First-principles data

With SevenNet-0 (machine-learned potential), we obtain for BiRuAl2O6 [R3] a Hill shear modulus of 60.05 GPa, a VRH Young's modulus of 158.1 GPa, an elastic stiffness c11 of 253.1 GPa, an elastic stiffness c12 of 131.2 GPa, an elastic stiffness c13 of 87.29 GPa and an elastic stiffness c33 of 195.9 GPa.
Calculations on TaCr4CN4 [P3m1, trigonal] with MACE-MPA-0 (machine-learned potential) yield a Hill shear modulus of 119.8 GPa, a VRH Young's modulus of 311.7 GPa, an elastic stiffness c11 of 398.5 GPa, an elastic stiffness c12 of 152.2 GPa, an elastic stiffness c13 of 177.3 GPa and an elastic stiffness c33 of 572.4 GPa.
Calculations on CaZnPt3O8 [R3m, rhombohedral] with MACE-MPA-0 (machine-learned potential) yield a Hill shear modulus of 32.01 GPa, a VRH Young's modulus of 88.17 GPa, an elastic stiffness c11 of 221.2 GPa, an elastic stiffness c12 of 111.8 GPa, an elastic stiffness c13 of 70.96 GPa and an elastic stiffness c33 of 156.6 GPa.
With MACE-MPA-0 (machine-learned potential), we obtain for SnHfSi2O8 [Cmmm, orthorhombic] a Hill shear modulus of 129.2 GPa and a VRH Young's modulus of 327.1 GPa.
With r2SCAN+D3(BJ)-ATM, we obtain for α-tin(II) oxide (started as P4/nmm) a Hill shear modulus of 28.38 GPa, a VRH Young's modulus of 69.67 GPa, an elastic stiffness c11 of 107.5 GPa, an elastic stiffness c12 of 94.65 GPa, an elastic stiffness c13 of 13.08 GPa and an elastic stiffness c33 of 34.90 GPa.
Calculations on CsLaAsCl [R3m, rhombohedral] with PET-OMAD-S (machine-learned potential) yield a Hill shear modulus of 13.28 GPa, a VRH Young's modulus of 34.31 GPa, an elastic stiffness c11 of 54.03 GPa, an elastic stiffness c12 of 19.43 GPa, an elastic stiffness c13 of 17.44 GPa and an elastic stiffness c33 of 36.00 GPa.
Calculations on RuSi2 [Fm-3m, cubic] (on the lattice of CoSi2) with PET-OMat-S (machine-learned potential) yield a Hill shear modulus of 21.01 GPa, a VRH Young's modulus of 61.82 GPa, an elastic stiffness c11 of 378.2 GPa, an elastic stiffness c12 of 348.7 GPa and an elastic stiffness c44 of 26.66 GPa.
Calculations on ScInAl2N4 [P4/mmm, tetragonal] with PBEsol yield a Hill shear modulus of 152.3 GPa, a VRH Young's modulus of 371.1 GPa, an elastic stiffness c11 of 447.2 GPa, an elastic stiffness c12 of 61.44 GPa and an elastic stiffness c13 of 149.0 GPa.
With rigid-ion Morse (force field), we obtain for ordered Ba0.5Ca0.5O [P-6m2, hexagonal] a Hill shear modulus of 35.22 GPa, a VRH Young's modulus of 91.62 GPa, an elastic stiffness c11 of 110.0 GPa, an elastic stiffness c12 of 56.19 GPa, an elastic stiffness c13 of 41.95 GPa and an elastic stiffness c33 of 206.4 GPa.
Calculations on Zr4NbN5 [I4/mmm, tetragonal] with MACE-MPA-0 (machine-learned potential) yield a Hill shear modulus of 112.9 GPa, a VRH Young's modulus of 296.3 GPa, an elastic stiffness c11 of 418.0 GPa, an elastic stiffness c12 of 236.0 GPa, an elastic stiffness c13 of 149.0 GPa and an elastic stiffness c33 of 465.8 GPa.
Calculations on In2GaAl2Sb5 [R3m] with PET-MAD-S 1.6 (machine-learned potential) yield a Hill shear modulus of 23.63 GPa, a VRH Young's modulus of 60.59 GPa, an elastic stiffness c11 of 81.83 GPa, an elastic stiffness c12 of 30.55 GPa, an elastic stiffness c13 of 25.61 GPa and an elastic stiffness c33 of 90.16 GPa.
Calculations on Pb2ZrSnO6 [P4/mmm, tetragonal] with PBEsol yield a Hill shear modulus of 83.11 GPa, a VRH Young's modulus of 213.9 GPa, an elastic stiffness c11 of 277.6 GPa, an elastic stiffness c12 of 134.2 GPa and an elastic stiffness c13 of 95.39 GPa.
With PET-MAD-S 1.6 (machine-learned potential), we obtain for ThGeSe [I4/mmm, tetragonal] a Hill shear modulus of 54.86 GPa, a VRH Young's modulus of 136.9 GPa, an elastic stiffness c11 of 155.4 GPa, an elastic stiffness c12 of 59.88 GPa, an elastic stiffness c13 of 58.74 GPa and an elastic stiffness c33 of 149.0 GPa.
With PBEsol, we obtain for ScGaAl2N4 [Pm] a Hill shear modulus of 80.59 GPa, a VRH Young's modulus of 210.3 GPa, a Poisson's ratio from the Hill-averaged bulk and shear moduli of 0.305, a polycrystalline P-wave velocity of 8.441 km/s and a speed of sound (shear waves, polycrystal) of 4.473 km/s.
Calculations on TiWCo3Al3 [P-4m2] with PET-OMat-S (machine-learned potential) yield a Hill shear modulus of 47.64 GPa, a VRH Young's modulus of 129.6 GPa, an elastic stiffness c11 of 175.3 GPa, an elastic stiffness c12 of 148.9 GPa, an elastic stiffness c13 of 137.3 GPa and an elastic stiffness c33 of 193.2 GPa.
With PET-OMat-S+D3(BJ) (machine-learned potential), we obtain for GaTaC2 [P63mc, hexagonal] a Hill shear modulus of 52.17 GPa, a VRH Young's modulus of 141.1 GPa, an elastic stiffness c11 of 263.3 GPa, an elastic stiffness c12 of 144.3 GPa, an elastic stiffness c13 of 95.61 GPa and an elastic stiffness c33 of 241.6 GPa.
With PET-OMat-S (machine-learned potential), we obtain for BiScAl2O6 [R3, rhombohedral] a Hill shear modulus of 89.54 GPa, a VRH Young's modulus of 226.2 GPa, an elastic stiffness c11 of 330.6 GPa, an elastic stiffness c12 of 136.8 GPa, an elastic stiffness c13 of 72.38 GPa and an elastic stiffness c33 of 241.8 GPa.
With PET-OMat-S (machine-learned potential), we obtain for Zn2AsI [R3m] (remark: doubtful: it relaxed to a cell whose proportions differ from the given one's by over 8%) a Hill shear modulus of 16.42 GPa, a VRH Young's modulus of 40.39 GPa, an elastic stiffness c11 of 70.96 GPa, an elastic stiffness c12 of 26.96 GPa, an elastic stiffness c13 of 4.44 GPa and an elastic stiffness c33 of 34.27 GPa.
With PBEsol, we obtain for ordered In0.5Ga0.5N [P3m1, trigonal] a Hill shear modulus of 71.23 GPa, a VRH Young's modulus of 185.2 GPa, an elastic stiffness c11 of 249.4 GPa, an elastic stiffness c12 of 106.6 GPa and an elastic stiffness c13 of 93.25 GPa.
Calculations on zinc-blende Si0.5Ge0.5 with AM05 yield a Hill shear modulus of 56.83 GPa, a VRH Young's modulus of 137.8 GPa, an elastic stiffness c11 of 136.7 GPa, an elastic stiffness c12 of 51.37 GPa and an elastic stiffness c44 of 68.85 GPa.
With PET-OMat-S (machine-learned potential), we obtain for CaMnSO2 [P4/mmm, tetragonal] a Hill shear modulus of 43.25 GPa, a VRH Young's modulus of 111.0 GPa, a highest Γ-point phonon frequency of the simulation cell of 606.6 cm⁻¹, a Poisson's ratio from the Hill-averaged bulk and shear moduli of 0.284, a polycrystalline P-wave velocity of 6.298 km/s and a speed of sound (shear waves, polycrystal) of 3.461 km/s.
With LDA, we obtain for B2NP [R3m, rhombohedral] a Hill shear modulus of 199.9 GPa, a VRH Young's modulus of 464.3 GPa, an elastic stiffness c11 of 469.2 GPa, an elastic stiffness c12 of 94.67 GPa and an elastic stiffness c13 of 77.53 GPa.
With PET-MAD-S 1.6 (machine-learned potential), we obtain for ordered Si0.5Sn0.5 [P-3m1, trigonal] a Hill shear modulus of 25.81 GPa, a VRH Young's modulus of 66.92 GPa, an elastic stiffness c11 of 82.03 GPa, an elastic stiffness c12 of 35.41 GPa, an elastic stiffness c13 of 35.64 GPa and an elastic stiffness c33 of 122.7 GPa.
With rVV10, we obtain for MoWS4 [P-6m2] a Hill shear modulus of 37.36 GPa, a VRH Young's modulus of 92.47 GPa, an elastic stiffness c11 of 216.4 GPa, an elastic stiffness c12 of 54.11 GPa and an elastic stiffness c13 of 12.93 GPa.